Simulation summary

With DFT-r2SCAN, we obtain for an O atom (bonded to 1 In and 2 Ga; 2.87 Å from the defect) at interstitial H (charge +1; as a hydroxyl; nearest metals Ga at 2.5 Å, In at 2.6 Å, Ga at 2.6 Å, In at 2.6 Å and Ga at 2.7 Å) in amorphous indium gallium oxide with an atomic In:Ga ratio of 1:5 (remark: not checked against measurements; a learned potential made the glass; without the cell's charged background, about 0.2 eV higher per unit of positive charge; with the core hole its sign may differ) an initial-state O 1s core-level binding energy shift relative to the O average in the defect-free film of 0.36 eV and an initial-state O 1s core-level binding energy shift relative to the same atom in the defect-free structure of 0.20 eV.
With r2SCAN ΔSCF on r2SCAN+rVV10 geometries, we obtain for a Ru atom (bonded to 5 C, and to 4 Ru of the surface) of intact adsorbed (benzene)(1,3-cyclohexadiene)ruthenium on bare Ru(0001) slab (at a coverage of 0.99/nm²) (remark: not checked against measurements; partly dissociated, with a bond stretched by over 18%; less sure for a transition metal in a compound) a core-level Ru 3d5/2 binding-energy shift (relative to Ru bonded to 10 C in gaseous Ru(C6H6)(chd), after adding the adsorbate-free surface's work function) of -0.51 eV, an initial-state part of the Ru 3d5/2 shift (relative to Ru bonded to 10 C in gaseous Ru(C6H6)(chd), after adding the adsorbate-free surface's work function) of 2.15 eV and a final-state (screening) part of the Ru 3d5/2 shift (relative to Ru bonded to 10 C in gaseous Ru(C6H6)(chd), after adding the adsorbate-free surface's work function) of -2.66 eV.
Calculations on the reaction O-SbCl2* + Se(SiMe3)2 → O-SbCl(Se(SiMe3))* + SiMe3Cl (ligand swap with a co-reactant; following O-H* + SbCl3 → O-SbCl2* + HCl; the grafted Sb is bonded to one O of the surface) on alpha-cristobalite SiO₂ (101) surface, single silanol coverage 4.9 /nm² (surface cell area 1.63 nm²) with RPBE//r2SCAN+rVV10 (remark: not checked against measurements) yield an adsorption energy prior to reaction, negative for binding of 0.28 eV, a ΔE_rxn from the separated reactants to the separated products of -0.15 eV, a reaction energy from separated reactants to adsorbed products, before desorption of 0.61 eV and an energy needed to release the adsorbed product into the gas phase of -0.76 eV.
Calculations on a defect pair of carbon substituting for aluminum and gallium substituting for aluminum (CAl–GaAl) in α-Al₂O₃ (charge +3, spin 1, about C1 symmetry, nucleus: Al with 6 O at 1.83 to 2.00 Å, 3.26 Å from the atom with the most spin) with DFT-HSE06 (remark: the isotropic part lacks core polarization) yield a ²⁷Al principal hyperfine constant Aii (smallest in magnitude) of -13.6 MHz, an intermediate-magnitude principal value of the ²⁷Al hyperfine tensor of -15.1 MHz and a largest-magnitude principal value of the ²⁷Al hyperfine tensor of -15.7 MHz.
Calculations on a vacancy on the Si site near the SiO₂-on-4H-SiC(1-100) interface (interface 2, site 0.2 Å inside 4H-SiC, with 3 C and 1 O nearest neighbours bonded) with DFT-r2SCAN (remark: one site in one model; shallow levels aren't counted; the defect moves or rebonds away from this site; a broken-symmetry spin state) yield a trap charge state in equilibrium with EF at Ev of 4H-SiC of 2 e and a thermodynamically stable charge state with the Fermi level at the 4H-SiC CBM of -2 e.
With TASK on r2SCAN+rVV10 geometries, we obtain for HfS2 (P-3m1) with Br on 1.04% of the S sites (3.1×10²⁰ cm⁻³) (bulk layered crystal, periodic array of neutral dopants, at the undoped r2SCAN+rVV10 lattice, no spin-orbit coupling) (remark: the same calculation in HSE06 missed its lab check) a conductivity effective mass along c (pristine host, rigid-band model, same electron density) of 2.86 m0 and an optical effective mass normal to c of the undoped host at the same electron density in the rigid-band approximation of 0.492 m0.
With LAK on r2SCAN+rVV10 geometries, we obtain for γ-InSe (R3m) doped with Zn on 2% of the In sites (3.4×10²⁰ cm⁻³) (bulk vdW solid, neutral dopant array, site coordinated by 3 Se plus 1 In in the lower half of the layer (z), undoped-host lattice parameters from r2SCAN+rVV10, site point group 3m, SOC off) (remark: not checked against measurements; another form is close in energy, and other methods may prefer it) a number of free holes per dopant atom of 1.
With HSE06 on r2SCAN geometries, we obtain for a Zn atom (bonded to 5 O; 3.33 Å from the defect) at two interstitial H from a split H2 (charge 0; as one H on metal and a hydroxyl; the metals nearest to either H are Zn at 1.7 Å, Zn at 1.7 Å, Zn at 2.3 Å, Zn at 2.4 Å and Zn at 2.6 Å) in amorphous indium zinc oxide with an atomic In:Zn ratio of 1:5 (remark: such values missed their lab check; a learned potential made the glass) a C_Q (e²qQ/h) of ⁶⁷Zn of 25.9 MHz.
Calculations on Mn migration along the Σ5 (310)[001] symmetric tilt grain boundary in fcc Rh with RPBE (remark: the same calculation in r2SCAN missed its lab check) yield a substitutional manganese energy relative to the most stable manganese state there of 0.00 eV, an energy of the Mn–vacancy pair on the Rh lattice sites above the Mn ground-state configuration there of 1.19 eV and a ΔE of the Mn interstitial or interstitialcy vs. the most stable Mn configuration there of 0.59 eV.
Calculations on the reaction CH3CH(CH3)O* → CH3CH(CH2)O* + H* on Si/Ti-terminated Ti5Si3(0001) with rev-vdW-DF2 (remark: not checked against measurements; the program warned about an electronic state) yield a ΔE_rxn (species adsorbed separately) of -0.63 eV.
Calculations on Sb-doped 2H-WS₂ (P63/mmc) with 1% of S sites substituted (3.7×10²⁰ cm⁻³) (bulk layered structure, periodically repeated neutral impurities, r2SCAN+rVV10 lattice of the pure host, spin-orbit coupling not included) with r2SCAN on r2SCAN+rVV10 geometries (remark: not checked against measurements) yield a distance of EF below the VB edge of 0.248 eV and a Fermi level position below the conduction band minimum of 1.360 eV.
Calculations on a C atom (bonded to H, 2 C and Ru; one of 5 alike) of intact adsorbed Ru(EtCp)2 on p(2×2) asymmetric-dimer phase of clean Si₀.₅Ge₀.₅(100) (at a coverage of 0.82/nm²) with HSE06 ΔSCF on r2SCAN+rVV10 geometries (remark: not checked against measurements; one random arrangement of the alloy; partly dissociated, with a bond stretched by over 18%) yield a core-level C 1s binding-energy shift (relative to C bonded to H, 2 C and Ru in gaseous Ru(EtCp)2, a mean over 5 such atoms) of 0.05 eV.
Calculations on a defect pair of nitrogen substituting for oxygen and yttrium substituting for zirconium (NO–YZr) in m-ZrO₂ (charge +3, spin 1/2, on the O site with 3 Zr at a mean 2.09 Å, about C1 symmetry, nucleus: Zr with 7 O at 2.02 to 2.35 Å, 3.15 Å from the atom with the most spin) with DD-PBE0 on HSE06 geometries (remark: the isotropic part is numerically unsure by about 3 MHz; the isotropic part lacks core polarization) yield an isotropic component of the ⁹¹Zr hyperfine tensor of -14.4 MHz.
Calculations on Si on In's site next to interstitial H in zinc-blende InP (F-43m) (charge 0, C3v symmetry, local vibrational mode: the 3rd highest of 7, 2-fold degenerate) with PBEsol at r2SCAN's lattice yield a harmonic wavenumber for a supercell of 64 lattice sites with single-k-point sampling of 417 cm⁻¹.
Calculations on an N vacancy near the interface of Al2O3 on GaN(0001) (0.9 Å into the GaN from interface 2, the N face, (000-1), of GaN against Al2O3) with HISS (remark: one site in one model; one charge is only metastable; includes a wider rearrangement of the stack; the same calculation in HSE06 missed its lab check) yield an ε(+1/0) − E_VBM, GaN of 4.30 eV.
Calculations on the dissociation of adsorbed CH₃CNHCH₃ into adsorbed CH₃CNHCH₂ and H on the Co/Si-terminated CoSi₂(110) surface with harmonic transition-state theory on r2SCAN+rVV10//rev-vdW-DF2 (remark: the same calculation in rev-vdW-DF2 missed its lab check on barriers) yield a log10 of the forward rate constant in s⁻¹ at 200 °C of 4.2, a log10 of the forward rate constant in s⁻¹ at 300 °C of 5.7, a log10 of the forward rate constant in s⁻¹ at 400 °C of 6.8 and a log₁₀(k_−1/s⁻¹), reverse step, per site with θ = 1 for each reacting adsorbate, T = 300 °C of 3.1.
Calculations on the bound N–vacancy pair, with the vacancy on the Ru site, in RuTi (Pm-3m, No. 221) (N coordinated by 1 Ru and 4 Ti, vacancy formation energy included, N from NH₃ releasing H₂, removed Ru referenced to elemental Ru) with r2SCAN+rVV10 on rescaled r2SCAN geometries (remark: not checked against measurements) yield a dissolution energy neglecting zero-point vibrations of 1.91 eV and a heat of solution with the ZPE correction calculated in r2SCAN of 1.49 eV.
With DD-PBE0 on HSE06 geometries, we obtain for Ni on C's site in C (Fd-3m) (charge -2, spin 1, about C3v symmetry, nucleus: C with 3 C at 1.48 to 1.50 Å and 1 Ni at 1.78 Å, 1.78 Å from the atom with the most spin, mean of 3 alike) an A_iso(¹³C) of 12.6 MHz, an axial component b of the carbon-13 hyperfine tensor (A∥ = a + 2b) of 10.8 MHz and a Voronoi atomic spin population ρ of 0.162 electrons.
Calculations on the reaction Mo(CH2CHCH2)Cp(CO)2* + O* → Mo(CH2CHCH2)Cp(CO)* + CO2* on Mo(110) precovered with 9.1 O per nm² (1.75 nm² surface supercell) with r2SCAN+rVV10//rev-vdW-DF2 (remark: the same calculation in rev-vdW-DF2 missed its lab check on clean surfaces' barriers; the barrier may be too high, as the path starts above the reactants' lowest state; a lower path, on which other bonds change too, may exist; no saddle, and the path may rise further) yield a barrier along the proposed path, relative to the separately adsorbed reactants of 1.93 eV.
Calculations on tungsten substituting for tin (WSn) in tetragonal rutile SnO₂ (charge +1, spin 1/2, about D2h symmetry, nucleus: O with 3 Sn at 2.06 to 2.08 Å, 3.8 Å from the atom with the most spin, mean of 4 alike) with r2SCAN on HSE06 geometries (remark: sensitive to the k-mesh; in a test radical the isotropic part was over 25% off the all-electron value) yield an isotropic ¹⁷O hyperfine constant A_iso of -9.28 MHz and an anisotropic ¹⁷O hyperfine coupling constant b (A∥ = a + 2b) of -1.35 MHz.
With r2SCAN on HSE06 geometries, we obtain for molybdenum substituting for silicon (MoSi) in 3C-SiC (3C polytype, charge 0, spin 1, about Td symmetry, nucleus: Mo with 4 C at 2.03 Å, part of the defect and with the most spin) (remark: transition-metal guests' couplings missed their lab check; the orbital term is left out, and may be large) an A_iso(⁹⁵Mo) of 49.8 MHz and a molybdenum-95 axial hyperfine coupling b (A∥ = a + 2b) of 0.00 MHz.
With transition-state theory on r2SCAN+rVV10, we obtain for the reaction Ga(C2H5)2* → GaC2H5* + H* + C2H4(g) (β-hydride elimination; the group's β H atom goes to a surface Al atom that is three or more bonds from its site) at two bonded surface atoms (Al-H and As-Ga(C2H5)2) on otherwise bare AlAs(110) (surface cell area 1.36 nm²) (remark: not checked against measurements; the products lie above the transition state) a log k (base 10, s⁻¹), 400 °C of 4.1, a log k (base 10, s⁻¹), 550 °C of 5.7 and a log k (base 10, s⁻¹), 700 °C of 6.8.
With DFT-r2SCAN, we obtain for the bound Ar–vacancy pair, with the vacancy on the Ir site, in IrO₂ (P4₂/mnm, No. 136) (Ar coordinated by 6 O) an energy quantum of the softest of the three localised argon vibrations with the host held fixed of 23 meV, a ħω_2 of Ar in the frozen host (ω1 ≤ ω2 ≤ ω3) of 35 meV and a ħω_max of the three Ar modes (fixed host) of 42 meV.
Calculations on an O atom (bonded to 2 In, 1 Ga and 1 Zn; 3.73 Å from the defect) at interstitial H (charge -1; as a hydroxyl; nearest metals Ga at 2.3 Å, Ga at 2.3 Å, Zn at 2.8 Å, Zn at 3.0 Å and In at 3.0 Å) in amorphous In-Ga-Zn oxide (In:Ga:Zn = 1:2:1) with DFT-r2SCAN (remark: not checked against measurements; a learned potential made the glass; metals trap two of the electrons, and in HSE06 such forms are almost never as stable as charge +1; includes a lasting rearrangement of the glass; without the cell's charged background, about 0.2 eV higher per unit of positive charge; with the core hole its sign may differ) yield an initial-state O 1s core-level binding energy shift relative to the O average in the defect-free film of 0.01 eV and an initial-state O 1s core-level binding energy shift relative to the same atom in the defect-free structure of 0.14 eV.
Calculations on the band of the antisymmetric N-H stretch of NH2 bonded to Hf (3 modes per cell) at the reacting site before the step N-H* + N-Hf(NH2)3* → (N)2Hf(NH2)2* + NH3 (earlier: HfCl4 binds at N-H and loses Cl as HCl, then NH3 replaces the grafted group's Cl with NH2, releasing HCl (three times)) on β-Si3N4(0001) with 6.0 NH2 and 6.0 NH per nm² (1.5 nm² cell) with r2SCAN+rVV10 (remark: such values missed their lab check in r2SCAN+rVV10) yield a harmonic freq. (intensity-weighted avg.) of 3561 cm⁻¹, an anharmonic wavenumber estimated from a Morse potential of 3402 cm⁻¹ and a harmonic vibrational frequency upon H-to-D isotopic substitution of 2621 cm⁻¹.
With LAK ΔSCF on r2SCAN geometries, we obtain for the nearest metal to an H on metal at an O vacancy holding one H (charge +1) in amorphous multicomponent oxide with In, Ga and Zn cations in a mole ratio of 3:1:2 (remark: not checked against measurements; a learned potential made the glass; without the cell's charged background, about 0.2 eV higher per unit of positive charge; some sites include a lasting rearrangement of the glass) a mean shift in Zn 2p core-electron binding energy (ΔCEBE) across 9 sites where the atom is zinc, measured from that element's average in the defect-free film of 0.31 eV, a minimum Zn 2p core-level binding-energy shift over 9 Zn sites (relative to the Zn mean in the defect-free film) of 0.01 eV and an Eb(Zn 2p, highest of 9 Zn sites) − Eb(Zn 2p, defect-free film mean) of 0.58 eV.
With DFT-r2SCAN, we obtain for Re transport along the Σ11 (113)/[1-10] symmetric tilt grain boundary in face-centred cubic Ir (remark: this method missed its lab check; not relaxed in its magnetic state) a ΔE for moving the solute from its most stable bulk Ir site to the segregation site (negative = downhill) of -0.05 eV.
Calculations on a C atom (in C4H10AlO; bonded to 3 H and C; one of 2 alike) of the adsorbed product of the step O-H* + AlMe2(OiPr) → O-AlMe(OiPr)* + CH4 on (2×1)-reconstructed Ge(100) surface with one Ge–OH and one Ge–H per dimer, all Ge–OH on the same side of the row (at a coverage of 0.78/nm²) with r2SCAN+rVV10 (remark: the product may have lower forms) yield an interatomic distance between bonded C and H atoms of 1.09 angstrom, a length of the C–C bond of 1.52 angstrom and a height h above the top non-H atom of the adsorbate-free slab of 2.7 angstrom.
Calculations on AlH₂(CH₃) adsorbed on the Al/Cu-terminated (001) surface of η2-CuAl, indexed with b < c < a with rev-vdW-DF2 (remark: this method missed its lab check on binding energies) yield a harmonic Gibbs free energy of adsorption at 10 Pa and 200 °C of -0.88 eV, a harmonic Gibbs free energy of adsorption at 10 Pa and 300 °C of -0.62 eV and a harmonic Gibbs free energy of adsorption at 10 Pa and 400 °C of -0.36 eV.
Calculations on interstitial O near the interface of SiO2 on Si(111) (2.5 Å into the Si from interface 2, bonded to 2 Si at charge 0, Fermi level at the VBM of Si, against O2 molecules) with HISS (remark: one site in one model; not checked against measurements) yield a formation energy (q = 0) of -3.06 eV.
Calculations on CHCCH₂O* dissociation to CHCCHO* + H* at the (0001) surface of cobalt with harmonic transition-state theory on optB88-vdW//rev-vdW-DF2 (remark: the same calculation in rev-vdW-DF2 missed its lab check on barriers) yield a log10 of the forward rate constant in s⁻¹ at 200 °C of 7.4, a log10 of the forward rate constant in s⁻¹ at 300 °C of 8.4, a log10 of the forward rate constant in s⁻¹ at 400 °C of 9.1 and a log₁₀(k_−1/s⁻¹), reverse step, per site with θ = 1 for each reacting adsorbate, T = 300 °C of 6.4.
Calculations on a Ga atom (neighbours O at 1.80, 1.81, 1.83 and 1.84 Å; nearest metal Zn at 2.99 Å) in amorphous In-Ga-Zn oxide (In:Ga:Zn = 1:1:4) (defect-free, quenched sample 5) with LAK ΔSCF on r2SCAN geometries (remark: not checked against measurements; a learned potential made the glass) yield a ΔEB(Ga 2p) with respect to the pristine-film Ga average of -0.33 eV.